Calculated properties

Pt(111) (Fm-3m) on top of InBO3(10-14) (R-3c); r²SCAN+rVV10 with HSE06 band edges (remark: this method failed a lab check: a barrier's change between two metals on one substrate); electron injection barrier: 2.07 eV; hole injection barrier: 2.69 eV